compound & space group & case & theory & result \\
\hline
Bi3TaO7 & P-1 & O vacancy, site 2i at 0.47 0.38 0.69, in the growth that favours it most & r2SCAN with HSE06 band edges & formation energy with Fermi level in mid gap 0.63 eV \\
(101) LaPtZn$_3$ surface & Cmcm & terminated by half a plane of LaPtZn, with Zn beneath & r2SCAN & tensile surface stress averaged over directions -0.2 N/m \\
(10$\bar{2}$) silver zinc phosphate surface & P2$_1$/c & O-terminated, with ZnO beneath & r2SCAN & filled surface states above valence top 0.27 eV; tensile surface stress averaged over directions -0.3 N/m \\
Pb4ZrTi3O12 & I4mm & O migration by the vacancy mechanism, charge: -2, path: the easiest & r2SCAN on a learned potential's paths & migration barrier 0.66 eV \\
Rh7Bi4S4 & C2/m & (20-1) surface, ending in 2 Rh over Bi & r2SCAN & work function 4.14 eV \\
fluoborite (Mg$_3$(BO$_3$)F$_3$) & - & $\mathrm{H_{i}}$ defect & HSE06 & transition level above valence band (+1/-1) 4.19 eV; transition level below conduction band (+1/-1) 3.40 eV \\
Cu$_2$BeSiS$_4$ & I$\bar{4}$2m & $\mathrm{Be_{Si}}$ defect & HSE06 & transition level above valence band (0/-1) 0.45 eV; transition level below conduction band (0/-1) 2.26 eV; transition level above valence band (-1/-2) 0.83 eV; transition level below conduction band (-1/-2) 1.88 eV \\
(110) LaY$_2$TaO$_7$ surface & Cmcm & terminated by half a plane of O, with 2 O and Y beneath, from the bulk band edges & r2SCAN & ionization energy 6.38 eV \\
LaZn$_3$As$_3$ & Pnma & $\mathrm{C_{As}}$ defect, on the 4c site with fractional coordinates (0.41, 0.25, 0.38) & HSE06 & transition level above valence band (0/-1) 0.00 eV; transition level below conduction band (0/-1) 0.44 eV \\
BeSe & P42/mnm & (001) surface, ending in BeSe over BeSe, from the bulk band edges & HSE06 & ionization energy 6.31 eV \\
CoSbS3 & Pnma & Cl on S's site, site 4c at 0.18 0.25 0.49 & HSE06 & transition level above valence band (+1/0) 0.82 eV; transition level below conduction band (+1/0) 0.23 eV \\
SrMg2O3 & Immm & (011) surface, ending in half a plane of Sr over O, from the bulk band edges & r2SCAN & electron affinity -0.41 eV \\